Calculated properties

CaCu5-type YCu5 [P6/mmm] | r2SCAN meta-GGA | mean Bader basin volume (Y) 15.2 Å³ | mean Bader basin volume (Cu) 14.4 Å³
orthorhombic LuCuO3 [Pnma] | r2SCAN meta-GGA | mean Bader basin volume (Lu) 11.3 Å³ | mean Bader basin volume (Cu) 8.0 Å³ | mean Bader basin volume (O) 11.6 Å³
YPt3Ga6 [P21/m] | r2SCAN meta-GGA | mean Bader basin volume (Y) 16.0 Å³ | mean Bader basin volume (Pt) 23.5 Å³ | mean Bader basin volume (Ga) 14.7 Å³
ScTiNiIr [F-43m] | r2SCAN meta-GGA | mean Bader basin volume (Sc) 9.5 Å³ | mean Bader basin volume (Ti) 10.0 Å³ | mean Bader basin volume (Ni) 15.9 Å³ | mean Bader basin volume (Ir) 25.4 Å³